According to r2SCAN+rVV10, fluorinated MgO(111), with 13.1 bridging F per nm², after replacing 6.6 O per nm² by 2 F each (0.92 nm² cell) (remark: a rebuilt layer, which a real surface needn't reach; from a provisional projection) has an avg. F-Mg ICOHP (added F bonded to 4 Mg, ≥1 of them over 0.6 Å above it) of -1.03 eV and an average ICOBI-derived bond order between added F and its bonded Mg neighbors (4 in all, at least one more than 0.6 Å above it) of 0.08.